In3GaO6 (space group Ia-3), temperature: 300, mass of: Ga, mass: 50.9 / Boltzmann equation in PET-MAD, on a structure that the potential relaxed and DFT didn't, with Ga's mass set to 50.9 / share of the lattice thermal conductivity that is tunnelling between modes at 300 K by the Boltzmann equation in a learned potential, with one element's mass changed: 12.15 % / share of the heat-carrying phonons' scattering that is by four-phonon collisions at 300 K by the Boltzmann equation in a learned potential, with one element's mass changed: 2.3 % / free path beyond which half of the heat is carried at 300 K by the Boltzmann equation in a learned potential, with one element's mass changed: 72.6 nm / lattice thermal conductivity along a at 300 K by the Boltzmann equation in a learned potential, with one element's mass changed: 7.69 W/(m K) / lattice thermal conductivity along b at 300 K by the Boltzmann equation in a learned potential, with one element's mass changed: 7.69 W/(m K) / lattice thermal conductivity along c at 300 K by the Boltzmann equation in a learned potential, with one element's mass changed: 7.69 W/(m K)
stillwellite-type barium borophosphate(21-30) surface / r²SCAN+rVV10 / surface energy: 0.83 J/m²